DFT results

- BaTl2 [P63/mmc]: DFT-r2SCAN elastic modulus c11 61.7 GPa, elastic modulus c12 30.6 GPa, elastic modulus c13 15.6 GPa, elastic modulus c33 41.4 GPa, elastic modulus c44 27.3 GPa
- GeSe3Sr [C2/m]: r2SCAN+rVV10 elastic modulus c46 0.2 GPa
- La2NTe [P4/nmm]: r2SCAN+rVV10 elastic modulus c11 104 GPa, elastic modulus c12 75.2 GPa, elastic modulus c13 22.4 GPa, elastic modulus c33 130 GPa, elastic modulus c44 18.6 GPa, elastic modulus c66 61.2 GPa
- AlNiRuTi [F-43m]: DFT-r2SCAN elastic modulus c11 276 GPa, elastic modulus c12 158 GPa, elastic modulus c44 117 GPa
- AgPdSc2 [Fm-3m]: DFT-r2SCAN elastic modulus c11 141 GPa, elastic modulus c12 86.9 GPa, elastic modulus c44 37.4 GPa
- CsCl-type nickel monosilicide: DFT-r2SCAN elastic modulus c11 210 GPa, elastic modulus c12 196 GPa, elastic modulus c44 63.6 GPa
- CoIrO6Pt [P-31c]: r2SCAN+U elastic modulus c11 287 GPa, elastic modulus c12 132 GPa, elastic modulus c13 98.8 GPa, elastic modulus c33 154 GPa, elastic modulus c44 66.4 GPa, elastic modulus c15 -29.0 GPa
- Ni3Ir2 [R-3m]: DFT-r2SCAN elastic modulus c11 506 GPa, elastic modulus c12 186 GPa, elastic modulus c13 132 GPa, elastic modulus c33 455 GPa, elastic modulus c44 110 GPa, elastic modulus c14 -30.0 GPa
- HNbTe2 [R3m]: r2SCAN+rVV10 elastic modulus c11 153 GPa, elastic modulus c12 40.9 GPa, elastic modulus c13 11.3 GPa, elastic modulus c33 40.4 GPa, elastic modulus c44 13.3 GPa, elastic modulus c14 2.9 GPa
- As2CuO8Sr2 [C2/m]: DFT-r2SCAN elastic modulus c44 4.6 GPa, elastic modulus c55 23.3 GPa, elastic modulus c66 18.1 GPa, elastic modulus c15 3.7 GPa, elastic modulus c25 3.4 GPa, elastic modulus c35 -3.1 GPa
- Bi2PSbSr6 [P21/c]: r2SCAN+rVV10 elastic modulus c44 16.4 GPa, elastic modulus c55 11.1 GPa, elastic modulus c66 18.1 GPa, elastic modulus c15 -0.6 GPa, elastic modulus c25 -2.3 GPa, elastic modulus c35 2.5 GPa
- BaCuInSn2 [Imm2]: DFT-r2SCAN elastic modulus c11 79.1 GPa, elastic modulus c12 35.7 GPa, elastic modulus c13 39.4 GPa, elastic modulus c22 80.3 GPa, elastic modulus c23 38.5 GPa, elastic modulus c33 78.6 GPa
- IrPtSe4 [P2/m]: r2SCAN+rVV10 elastic modulus c11 68.0 GPa, elastic modulus c12 35.0 GPa, elastic modulus c13 34.7 GPa, elastic modulus c22 187 GPa, elastic modulus c23 70.0 GPa, elastic modulus c33 187 GPa
- F6FeSnZn [C2]: r2SCAN+U elastic modulus c11 95.6 GPa, elastic modulus c12 53.1 GPa, elastic modulus c13 49.2 GPa, elastic modulus c22 86.0 GPa, elastic modulus c23 46.3 GPa, elastic modulus c33 63.3 GPa
- SrSc4Si5O17 [P21/m]: DFT-r2SCAN elastic modulus c44 59.0 GPa, elastic modulus c55 74.4 GPa, elastic modulus c66 72.3 GPa, elastic modulus c15 8.0 GPa, elastic modulus c25 22.1 GPa, elastic modulus c35 -9.3 GPa
- Mg2Sn2As3P [C2]: r2SCAN+rVV10 elastic modulus c46 1.3 GPa
- Te12V7 [C2/m]: r2SCAN+rVV10 elastic modulus c46 -0.7 GPa
- AgPd9Zn2 [P4/mmm]: DFT-r2SCAN elastic modulus c11 193 GPa, elastic modulus c12 149 GPa, elastic modulus c13 155 GPa, elastic modulus c33 193 GPa, elastic modulus c44 67.4 GPa, elastic modulus c66 57.3 GPa
- CaN6Y3Zr2 [C2/m]: DFT-r2SCAN elastic modulus c44 140 GPa, elastic modulus c55 134 GPa, elastic modulus c66 138 GPa, elastic modulus c15 -6.1 GPa, elastic modulus c25 -3.8 GPa, elastic modulus c35 0.6 GPa
- NiRhZn2 [Fm-3m]: DFT-r2SCAN elastic modulus c11 233 GPa, elastic modulus c12 159 GPa, elastic modulus c44 108 GPa
- PtRhZr2 [Amm2]: DFT-r2SCAN elastic modulus c11 241 GPa, elastic modulus c12 153 GPa, elastic modulus c13 164 GPa, elastic modulus c22 192 GPa, elastic modulus c23 131 GPa, elastic modulus c33 249 GPa
- FeO6TeZn2 [P1]: r2SCAN+U elastic modulus c11 290 GPa, elastic modulus c12 159 GPa, elastic modulus c13 112 GPa, elastic modulus c22 256 GPa, elastic modulus c23 108 GPa, elastic modulus c33 235 GPa
- AsLa2Pt [Cmcm]: r2SCAN+rVV10 elastic modulus c44 29.5 GPa, elastic modulus c55 54.9 GPa, elastic modulus c66 12.9 GPa
- InMoRh6 [P4/mmm]: DFT-r2SCAN elastic modulus c11 379 GPa, elastic modulus c12 183 GPa, elastic modulus c13 182 GPa, elastic modulus c33 350 GPa, elastic modulus c44 138 GPa, elastic modulus c66 171 GPa
- Al4CN2O [I-42m]: DFT-r2SCAN elastic modulus c11 258 GPa, elastic modulus c12 156 GPa, elastic modulus c13 141 GPa, elastic modulus c33 294 GPa, elastic modulus c44 162 GPa, elastic modulus c66 172 GPa
- BaIn3Mg9 [C2/m]: DFT-r2SCAN elastic modulus c11 71.7 GPa, elastic modulus c12 22.0 GPa, elastic modulus c13 21.3 GPa, elastic modulus c22 75.6 GPa, elastic modulus c23 21.0 GPa, elastic modulus c33 77.1 GPa
- VNiAl [Cmcm]: DFT-r2SCAN elastic modulus c11 189 GPa, elastic modulus c12 136 GPa, elastic modulus c13 146 GPa, elastic modulus c22 295 GPa, elastic modulus c23 45.2 GPa, elastic modulus c33 266 GPa
- Sc5ZrIn4 [P4/mmm]: DFT-r2SCAN elastic modulus c11 118 GPa, elastic modulus c12 38.7 GPa, elastic modulus c13 60.8 GPa, elastic modulus c33 98.3 GPa, elastic modulus c44 63.5 GPa, elastic modulus c66 43.2 GPa
- MoNb3W [C2/m]: DFT-r2SCAN elastic modulus c11 310 GPa, elastic modulus c12 162 GPa, elastic modulus c13 187 GPa, elastic modulus c22 304 GPa, elastic modulus c23 197 GPa, elastic modulus c33 263 GPa
- C12H14Cu3I3N4S [P-1]: r2SCAN+rVV10 elastic modulus c44 9.6 GPa, elastic modulus c55 8.3 GPa, elastic modulus c66 8.7 GPa, elastic modulus c14 1.6 GPa, elastic modulus c15 -2.6 GPa, elastic modulus c16 0.4 GPa
- Zr2VPdN [P4/mmm]: DFT-r2SCAN elastic modulus c11 345 GPa, elastic modulus c12 94.4 GPa, elastic modulus c13 91.6 GPa, elastic modulus c33 334 GPa, elastic modulus c44 65.3 GPa, elastic modulus c66 92.7 GPa
- MgO6PdY2 [P21/c]: DFT-r2SCAN elastic modulus c44 100 GPa, elastic modulus c55 70.5 GPa, elastic modulus c66 100 GPa, elastic modulus c15 -4.8 GPa, elastic modulus c25 -4.2 GPa, elastic modulus c35 9.6 GPa